Calculated properties

rock-salt MgS (space group Fm-3m), (001) surface, 15.5 Å film / AM05 / conduction band minimum below the vacuum level 2.6 eV
ordered GaTe₀.₅Se₀.₅ (space group #160), atomically thin sheet, 2 layers thick / r2SCAN+D3(BJ)-ATM (remark: doubtful) / conduction band minimum below the vacuum level 3.7 eV